crystal & case & functional & remark & result \\
\hline
free-standing (001) slab of monoclinic (P21/c) HfO2 with 6 cation layers & -3% in-plane biaxial strain, unpassivated & r²SCAN+rVV10 & not checked against measurements & specific surface energy (mean of both faces, relative to the equally strained crystal) 1.87 J m⁻²; relative energy (unstrained monoclinic P21/c bulk taken as zero) 573.3 meV per cation; relative energy of the identically strained bulk counterpart (unstrained monoclinic P21/c bulk taken as zero) 90.9 meV per cation; vacuum-level difference ΔE_vac between the two sides (absolute value) 0.00 eV \\
free-standing (001) slab of monoclinic (P21/c) ZrO2 with 8 cation layers & bare surfaces & PBEsol on r²SCAN+rVV10 geometries & not checked against measurements & specific surface energy (mean of both faces) 1.55 J m⁻²; E_rel (reference: bulk monoclinic P21/c) 324.9 meV per cation; vacuum-level difference ΔE_vac between the two sides (absolute value) 0.00 eV \\
a free-standing (001) film of 8 cation layers cut from polar orthorhombic (Pca21) Hf0.5Zr0.5O2 & polar axis c, Hf and Zr in alternate planes, with 1 × (F⁻ added on the positive face and O replaced by F on the negative face) per 26 Å² cell & PBEsol on r²SCAN+rVV10 geometries & not checked against measurements & specific surface energy (mean of both faces, relative to the crystal and free HF and H2O at 0 K) 1.03 J m⁻²; energy with respect to the bulk monoclinic (P21/c) phase and isolated HF and H2O molecules at 0 K 268.4 meV per cation; energy of the uncleaved crystal above the bulk monoclinic phase (space group P21/c) 55.8 meV per cation; vacuum level (VL) offset of the +P face with respect to the −P face -0.75 eV \\